Computed values

## Hf<sub>2</sub>BiNaO<sub>6</sub> [No. 44], [001] axis strained uniaxially by -1%
r2SCAN results
softest optical mode frequency at q = 0 (negative if unstable): 32.29 cm^-1

## Ga5AlP4As2 [P3m1], +2% uniaxial strain along [11-20]
PBEsol results
softest optical mode frequency at q = 0 (negative if unstable): 40.87 cm^-1

## AlGeP [No. 156]
HSE06 results
softest optical mode frequency at q = 0 (negative if unstable): 75.82 cm^-1

## SiBr<sub>2</sub>Cl [No. 12], at p = 2 GPa
r2SCAN+D3(BJ) results
softest optical mode frequency at q = 0 (negative if unstable): 34.43 cm^-1

## AgNb<sub>5</sub> [No. 123]
PET-OMat-S (machine-learned potential) results
softest optical mode frequency at q = 0 (negative if unstable): 62.99 cm^-1

## AlLaPAs [No. 160]
rev-vdW-DF2 results
softest optical mode frequency at q = 0 (negative if unstable): -35.28 cm^-1

## VMnIrNi [Pmmm], +2% uniaxial strain along [100]
PBEsol results
remark: doubtful
softest optical mode frequency at q = 0 (negative if unstable): 153.5 cm^-1

## CdNiRhSc [No. 216]
r2SCAN results
softest optical mode frequency at q = 0 (negative if unstable): 145.4 cm^-1

## Hg3S2Se [Imm2]
PBEsol results
softest optical mode frequency at q = 0 (negative if unstable): 22.61 cm^-1

## Li5Pd [P-62m], on the lattice of Mg5Pd
HSE06 results
softest optical mode frequency at q = 0 (negative if unstable): 68.68 cm^-1

## ceria (CeO2) [Fm-3m], +1% biaxial strain in the (111) plane
PET-OMat-S+D3(BJ) (machine-learned potential) results
softest optical mode frequency at q = 0 (negative if unstable): 264.9 cm^-1
mean κ<sub>lat</sub> (T = 300 K): 13.08 W/m-K
lattice contribution to the thermal conductivity normal to the c axis at 300 K: 12.55 W/m-K
c-axis phonon thermal conductivity κ<sub>ph</sub> at T = 300 K: 14.13 W/m-K
average lattice thermal conductivity of the isotopically pure crystal at 300 K: 13.10 W/m-K
lab value: unstrained CeO2 (Fm-3m): thermal conductivity = 11.5 W/(m K) (ceramic, 311 K, bulk density 6.20 g/cm3, not fully dense), thermal conductivity = 12.1 W/(m K) (typical insulator ceramic)

## IrZrP [No. 216]
LDA results
softest optical mode frequency at q = 0 (negative if unstable): 211.6 cm^-1